Crystal; Symmetry; Method; Reflectance at 589 nm [%]; Refractive index at 589 nm; Refractive index at 193 nm; Extinction coefficient at 193 nm
Mo₄GeC₂P; P6̄m2; DFT-r2SCAN; 59.30; 2.715; 2.307; 2.480